Calculated properties

CuAgCdGeSTe3 (space group P1, No. 1) | PBEsol+D3(BJ) (remark: doubtful: it includes the strain energy of another functional's geometry) | ΔH_mix relative to Cu2CdGeSTe3 (Cm) and Ag2CdGeSTe3 (Cm) -2.358 meV/atom